DFT results

At the r2SCAN+U level, Rb₃WF₆ [#128] shows an abs(m_spin) on W (SOC) of 1.49 μB and a spin contribution to the total magnetic moment with SOC of 2.96 μB per formula unit.

At the r²SCAN level, Ni₂Cu₃Zn₃ [#189] shows a Cu quadrupolar coupling magnitude of 8.51 MHz, a Cu NQR frequency ν_NQR (highest line) of 4.48 MHz, an electric field gradient V_zz at Zn of -3.29 ×10²¹ V/m², a η of the EFG at Zn of 0.99, a Zn quadrupolar coupling magnitude of 9.71 MHz and a Zn NQR frequency ν_NQR (highest line) of 2.57 MHz.

According to r2SCAN+rVV10 shifted to the HSE06 gap, AgBr₂Cl [#8] has a calculated offset of the absorption onset above the band gap of 0.41 eV, a direct-transition absorption onset at α = 10 × 10⁴ cm⁻¹ of 2.47 eV, a direct-transition absorption coefficient α(589 nm) of 0.96 per μm and a photovoltaic efficiency limit of a 0.5 μm film from direct optical transitions of 17.5 %.

At the r2SCAN+rVV10 shifted to the HSE06 gap level, PaCl5 [C2/c] shows a direct-transition absorption onset at α = 1 × 10⁴ cm⁻¹ of 3.91 eV, a calculated offset of the absorption onset above the band gap of 0.08 eV, a direct-transition absorption onset at α = 10 × 10⁴ cm⁻¹ of 3.99 eV, a direct-transition absorption coefficient α(589 nm) of 0.00 per μm and a photovoltaic efficiency limit of a 0.5 μm film from direct optical transitions of 0.1 %.

At the r²SCAN level, Rh₂CrAl [#225] shows an imaginary part of the dielectric constant due to interband transitions at 3 eV of 12 and an imaginary part of the dielectric constant due to interband transitions at 5 eV of 10.

According to r²SCAN, ZrFe₅Si₃ [#123] has a stiffness matrix element C11 of 224 GPa, a stiffness matrix element C12 of 118 GPa, a stiffness matrix element C13 of 149 GPa, a stiffness matrix element C33 of 222 GPa, a stiffness matrix element C44 of 128 GPa and a stiffness matrix element C66 of 119 GPa.

According to r2SCAN+U, Ba₄YPu₃O₁₂ [#2] has a mean Ba Bader volume of 24.1 Å³, a mean Y Bader volume of 12.2 Å³, a mean Pu Bader volume of 15.2 Å³ and a mean O Bader volume of 14.9 Å³.

At the r²SCAN level, Ti₂Co₃Ge [#194] shows a reflectivity at 450 nm of 60 %, a reflectivity at 550 nm of 58 %, a reflectivity at 633 nm of 57 % and a reflectivity at 650 nm of 57 %.

At the r²SCAN level, MgMn₂Ga₂ [#127] shows an imaginary part of the dielectric constant due to interband transitions at 0.5 eV of 48, an imaginary part of the dielectric constant due to interband transitions at 0.75 eV of 45, an imaginary part of the dielectric constant due to interband transitions at 1 eV of 38, an imaginary part of the dielectric constant due to interband transitions at 1.25 eV of 42, an imaginary part of the dielectric constant due to interband transitions at 1.5 eV of 36 and an imaginary part of the dielectric constant due to interband transitions at 2 eV of 22.

According to r²SCAN, Y₃Au₃Al₈ [#12] has a stiffness matrix element C11 of 195 GPa, a stiffness matrix element C12 of 64.8 GPa, a stiffness matrix element C13 of 42.8 GPa, a stiffness matrix element C22 of 171 GPa, a stiffness matrix element C23 of 80.7 GPa and a stiffness matrix element C33 of 152 GPa.

According to r²SCAN, YScAg [#107] has a m(Y) of 0.35 μB and a m(Sc) of 0.42 μB.

At the r²SCAN level, Sr₄Pt₂Ga₃ [#12] shows an average volume per atom of 27.1 Å³ per atom.

According to r2SCAN+U shifted to the HSE06 gap, CoAsO₄ [#109] has a refractive index extrapolated to infinite wavelength of 2.24, a clamped-ion dielectric permittivity ε(∞) of 5.04, an optical constant n at 589 nm of 2.32, a static electronic birefringence of 0.175, a birefringence at a wavelength of 589 nm of 0.184 and an Abbe number of 22.

According to r2SCAN+rVV10, BaCuScTe3 [P21/m] has a ΔE_f of -1.35 eV atom⁻¹.

At the r2SCAN+rVV10 shifted to the HSE06 gap level, Ba₂SiTe₂S₂ [#11] shows a calculated offset of the absorption onset above the band gap of 0.75 eV, a direct-transition absorption onset at α = 10 × 10⁴ cm⁻¹ of 3.31 eV, a direct-transition absorption coefficient α(589 nm) of 0.00 per μm and a photovoltaic efficiency limit of a 0.5 μm film from direct optical transitions of 3.8 %.

According to r2SCAN+rVV10, Tl₃LaY₂Te₆ [#12] has a thallium 6s occupation number per atom of 1.9, a centre of gravity of the occupied Tl 6s states with respect to the top of the valence band of -5.26 eV, a thallium 6p occupation number per atom of 1.0, a lanthanum 5d occupation number per atom of 1.9, a lanthanum 4f occupation number per atom of 0.2 and a centre of gravity of the occupied La 4f states with respect to the top of the valence band of -1.81 eV.